Crystal & Space group & System & Theory & Remark & Result \\
\hline
C$_{16}$H$_{10}$CdN$_4$O$_2$ & P$\bar{1}$, #2 & - & LDA & doubtful: it includes the strain energy of another functional's geometry & formation energy -0.1 eV per atom \\
CrV$_6$Ge & P3, #143 & - & PBEsol & - & volume 13 Å³ per atom \\
O & P4$_2$/mnm, #136 & - & r²SCAN+D3(BJ) & - & largest spin moment on one atom 0.659 μB \\
AlCu$_6$Ti & Pmm2, #25 & - & PET-OMat-S (machine-learned potential) & - & volume 13 Å³ per atom \\
PtMo$_2$W & Amm2, #38 & - & HSE03 & - & computed band gap 0.0 eV \\
Pd$_5$Pt$_2$Co & I4/mmm, #139 & spins ferromagnetic & r2SCAN & - & net magnetic moment 0.6 μB per atom \\
Bi$_2$AuPd & P$\bar{3}$m1, #164 & at 2 GPa & PBEsol & - & density of states within about 0.2 eV of the Fermi level 0.433 states/eV per atom; mean Fermi velocity 7.436 10⁵ m/s; shear modulus (Hill average) 25.11 GPa; Young's modulus (Hill average) 69.81 GPa; elastic constant C11 131.8 GPa; elastic constant C12 101.5 GPa \\
Rb2FeO4 & Cmcm & - & PBEsol & - & density 3.532 g/cm³; mean distance to the nearest neighbour 1.995 Å; lattice constant a 6.192 Å; lattice constant b 10.46 Å; lattice constant c 8.441 Å; mean distance from the Rb site to its first shell of neighbours 2.852 Å \\
Al$_3$TiZr$_4$ & Fmmm, #69 & - & PBEsol & - & density of states within about 0.2 eV of the Fermi level 1.088 states/eV per atom; spin polarisation near the Fermi level 0.18 %; largest spin moment on one atom 0.081 μB \\
NiCo2Si2 & Pmma & - & PBEsol & - & formation energy -0.6 eV per atom \\
Cu$_6$CoNb$_2$Ti & P4mm, #99 & - & PET-OMat-S (machine-learned potential) & - & elastic constant C44 79.62 GPa; Poisson's ratio (Hill average) 0.399 \\
AlPt$_7$ & Fm$\bar{3}$m, #225 & +3% uniaxial strain along [111], other dimensions held & r2SCAN & doubtful: the average over energy may be far from the value at the Fermi level itself, and can even change the other way & density of states within about 0.2 eV of the Fermi level 1.049 states/eV per atom \\
Al$_6$Te$_2$Se$_3$S & P3m1, #156 & +2% biaxial strain in the (0001) plane & HSEsol & - & computed smallest direct gap 2.009 eV; hole mass (harmonic mean over directions) 0.551 m_e \\
Ni$_{12}$Fe$_3$Mn & P4/mmm, #123 & on the lattice of MnPd3Ni12 & r2SCAN & - & elastic constant C13 113.2 GPa; elastic constant C33 231.6 GPa; elastic constant C44 120.7 GPa; largest spin moment on one atom 3.779 μB; Poisson's ratio (Hill average) 0.253; longitudinal speed of sound in a polycrystal 5.735 km/s \\
MgNb2C & R3m & - & PBEsol & - & bulk modulus 129 GPa \\
Ga$_2$Mg$_2$S$_5$ & P$\bar{3}$m1, #164 & +2% biaxial strain in the (0001) plane & HSE06+D3 & - & computed band gap 2.2 eV \\
PdFe$_7$ & Pmmm, #47 & - & vdW-DF-C09 & - & density of states within about 0.2 eV of the Fermi level 1.007 states/eV per atom; spin polarisation near the Fermi level -12.39 %; largest spin moment on one atom 2.712 μB \\
LaSnSbO6 & P-31c, no. 163 & - & LAK & - & mean electron effective mass 0.44 electron masses \\
Sc4FePd & P4/mmm & on the lattice of Sc4FeCo & BEEF-vdW & - & reflectance at 589 nm 48.35 %; refractive index at 589 nm 2.709; extinction coefficient at 589 nm 2.688; refractive index at 193 nm 0.861; extinction coefficient at 193 nm 2.117 \\
SrBaSbI & R3m, #160 & - & PBEsol & - & elastic constant C13 16.22 GPa; elastic constant C33 29.88 GPa; elastic constant C44 15.38 GPa; Poisson's ratio (Hill average) 0.263; longitudinal speed of sound in a polycrystal 2.924 km/s; transverse speed of sound in a polycrystal 1.658 km/s \\
Ba4Fe & Pm-3m & - & LDA & - & net magnetic moment 0.4 μB per atom \\
ScSrS$_2$ & Imma, #74 & P-1 order & PBEsol & - & density of states within about 0.4 eV of the Fermi level 0.411 states/eV per atom; energy relative to the R-3m order 76.96 meV/atom \\
TlU$_2$Se$_6$ & Immm, #71 & +2.4% biaxial strain in the (001) plane & HSE06 & - & computed band gap 0.0 eV \\
NbZn2In & P4/mmm & - & PBEsol & - & formation energy -0.1 eV per atom \\
Ca$_5$B$_3$O$_9$F & Cm, #8 & - & LDA & - & mean electron effective mass 0.57 electron masses \\
Mg2La2Sb2C & I4/mmm & - & r²SCAN+D3(BJ)-ATM & - & density of states within about 0.2 eV of the Fermi level 0.131 states/eV per atom \\
Sn$_4$Au$_3$CuEu$_2$ & C222, #21 & on the lattice of Eu2CuAu3Ge4 & r2SCAN & - & net magnetic moment 1.4 μB per atom \\
Fe$_6$CrGe$_6$ & P6/mmm, #191 & - & r2SCAN & - & density of states within about 0.4 eV of the Fermi level 0.424 states/eV per atom; spin polarisation near the Fermi level -22.51 %; largest spin moment on one atom 3.612 μB \\
Mg$_3$Pb$_3$SSe$_5$ & P3m1, #156 & +3% shear strain between [0001] and [1-100] & rSCAN & - & computed smallest direct gap 1.287 eV \\
V$_3$TiLi$_4$O$_8$ & P$\bar{1}$, #2 & - & PBE+U & - & volume 9 Å³ per atom \\
Ga$_4$Ca$_5$Ge & P4/mmm, #123 & on the lattice of Ca5Ga4Sn & r2SCAN & - & density of states within about 0.2 eV of the Fermi level 0.425 states/eV per atom \\
SrKAs & P4/nmm, #129 & - & LAK & - & mean electron effective mass 0.27 electron masses \\